Calculated properties

When a (010) slab of Ag2Nb3Se6Te [Amm2, orthorhombic] (film thickness 5.1 Å) is calculated with DFT-HSE06, the work function is 5.11 eV.

When the (110) surface of TiVC [I-42d] (7.3 Å film) is calculated with WC (remark: doubtful: the cells may be in different spin or electronic states, so their differences needn't come from the stated change), the work function is 2.50 eV.